First-principles data

formula	case	functional	remark	result
C–O bond cleavage in chemisorbed CO, leaving C and O adatoms on Mo(110)	-	optB88-vdW//rev-vdW-DF2	the same calculation in rev-vdW-DF2 missed its lab check	reaction barrier measured from the adsorbed reactant 0.82 eV; transition-state energy referenced to the vapour-phase reactant -1.08 eV
GaN(10-10) slab with each top Ga terminated by a single NH₂ and each top N by a single H	surface Ga atom (bonded to 3 N, and to N of the adsorbate; 1.8 Å below the adsorbate-free surface's top heavy atom) beside the adsorbed product of the step NH2* + aniline → NHPh* + NH3, θ = 1.01 nm⁻²	PBEsol ΔSCF on r2SCAN+rVV10 geometries	its lab check passed, but had no case like this; the product may have lower forms	gallium 2p3/2 core-electron binding energy shift (ΔCEBE) from the same level in the substrate 0.12 eV
gas-phase reaction AlMe2Et → AlHMe2 + C2H4	-	ωB97M-V//PBE0-D3(BJ)	not checked against measurements	reaction enthalpy at 298 K 120.6 kJ mol⁻¹; reaction Gibbs free energy at 298 K and 1 bar 82 kJ mol⁻¹; reaction Gibbs free energy at 500 K and 1 bar 54 kJ mol⁻¹; reaction Gibbs free energy at 700 K and 1 bar 27 kJ mol⁻¹
amorphous InGaZnO₄ cooled from the melt at 3 K/ps	In atom (bonded to 5 O at 2.04 to 2.31 Å), defect-free quenched configuration #7	HSE06 on r2SCAN geometries	such values missed their lab check, which had only other elements; a learned potential made the glass	C_Q (e²qQ/h) of ¹¹⁵In 308 MHz